First-principles data

## LuMg8Sb7F40 (P1), no spin
r²SCAN results
volume: 13.6 Å³/atom

## Ca4In2O (I41/amd), (101) surface
r2SCAN+rVV10 results
E$_{surf}$: 0.87 J/m²

## W$_4$Mo (1 0 0) (I4/m)
r²SCAN results
vacuum work function: 3.99 eV

## Mg$_5$Te$_4$S (I$\bar{4}$m2)
r2SCAN+rVV10 results
crystallographic density D$_x$: 3.58 g/cc
signed distance to the hull of all other phases (positive above): 38 meV atom⁻¹
cohesive energy of the solid: 3.33 eV per atom

## MgAg$_6$Zn$_6$ (R$\bar{3}$)
r²SCAN results
crystallographic density D$_x$: 8.54 g/cc
signed distance to the hull of all other phases (positive above): 44 meV atom⁻¹
cohesive energy of the solid: 2.16 eV per atom
electronic density of states at the Fermi level N(E$_F$): 0.28 per eV per atom

## γ-YDS (P2$_1$/c)
r²SCAN results
crystallographic density D$_x$: 4.05 g/cc
signed distance to the hull of all other phases (positive above): -22 meV atom⁻¹
cohesive energy of the solid: 6.89 eV per atom
measured: density = 4.04 g/cm³ (γ, theoretical (X-ray) density)

## Ho$_3$CO$_2$ (C2/c)
r²SCAN results
volume: 14.3 Å³/atom

## ScZr$_2$Sb (P4$_2$/mmc)
r²SCAN results
E$_{form}$: -0.48 eV per atom